Computed values

the reaction CH3N(CH)CH* → CH3NCH* + CH* on Ir(111) was studied in harmonic transition-state theory on RPBE//rev-vdW-DF2, where its log10 of the forward rate constant in s⁻¹ at 200 °C equals 1.9, its log10 of the forward rate constant in s⁻¹ at 300 °C equals 3.9, its log10 of the forward rate constant in s⁻¹ at 400 °C equals 5.2 and its log10 of the reverse reaction rate per site in s⁻¹ at unit coverages and 300 °C equals -1.3. CH2CCC* dissociation into CH2C* and C2* on Ru(10-15) was studied in harmonic transition-state theory on rev-vdW-DF2 (remark: this method missed its lab check on barriers), where its log10 of the forward rate constant in s⁻¹ at 200 °C equals 4.3, its log10 of the forward rate constant in s⁻¹ at 300 °C equals 5.8, its log10 of the forward rate constant in s⁻¹ at 400 °C equals 6.9 and its log10 of the reverse reaction rate per site in s⁻¹ at unit coverages and 300 °C equals -2.6. the elementary step MoO2Cl2* → MoO2Cl* + Cl* on CH3-covered Mo(110) with 3.6 preadsorbed CH3 per nm² (1.12 nm² surface supercell) was studied in harmonic transition-state theory on rev-vdW-DF2 (remark: this method missed its lab check on clean surfaces' barriers; may be too fast, as any rise to the separated fragments isn't counted), where its log10 of the forward rate constant in s⁻¹ at 200 °C equals 9.4, its log10 of the forward rate constant in s⁻¹ at 300 °C equals 9.9, its log10 of the forward rate constant in s⁻¹ at 400 °C equals 10.3 and its common logarithm of the reaction probability per surface collision from the gas phase at 300 °C, layer blocking not included equals 0.0. hydrogen abstraction from CH3OH* by acac*, yielding CH3O* and Hacac*, on Rh(211) (Hacac: acetylacetone (enol), acac: acetylacetonate) was studied in harmonic transition-state theory on r2SCAN+rVV10//rev-vdW-DF2 (remark: the same calculation in rev-vdW-DF2 missed its lab check on barriers; the slab's lower magnetic state isn't used), where its log10 k_fwd (s⁻¹ per site, unit coverages) at 200 °C equals 9.2, its log10 k_fwd (s⁻¹ per site, unit coverages) at 300 °C equals 9.6, its log10 k_fwd (s⁻¹ per site, unit coverages) at 400 °C equals 9.9 and its log10 of the reverse reaction rate per site in s⁻¹ at unit coverages and 300 °C equals 8.5. the reaction Rh(Me-amd)(CO)* → Rh(CO)* + Me-amd* on Al/Rh-terminated RhAl(110) (Me-amd: N,N'-dimethylacetamidinate) was studied in harmonic transition-state theory on rev-vdW-DF2 (remark: this method missed its lab check on barriers), where its log10 of the forward rate constant in s⁻¹ at 200 °C equals 10.3, its log10 of the forward rate constant in s⁻¹ at 300 °C equals 10.8, its log10 of the forward rate constant in s⁻¹ at 400 °C equals 11.2 and its log10 of the reverse reaction rate per site in s⁻¹ at unit coverages and 300 °C equals 12.8.